substitutional B on a threefold-coordinated Si site with three Si neighbors near the HfO₂/Si(001) interface, 0.6 Å below the upper HfO₂/Si(001) interface (interface 1), in the Si; HSE06 (remark: one site in one model); net spin polarization N↑ − N↓ in charge state -2 0.00 μB; d(B–Si), shortest bond of the B atom, q = -2 1.984 Å; Q(B) from IAO analysis, charge state -2 -0.87 e